Calculated properties

Crystal	System	Method	Quadrupole coupling eQVzz/h of ¹⁴N [MHz]	Net spin on the atom (in its Voronoi cell) [electrons]
2H-aluminium nitride	Al-site Si neighboring a missing Al atom, charge 0, spin 1, about C1 symmetry, nucleus: N with 3 Al at 1.81 to 1.82 Å, 3.4 Å from the atom with the most spin	r²SCAN on HSE06 geometries	1.15	0.214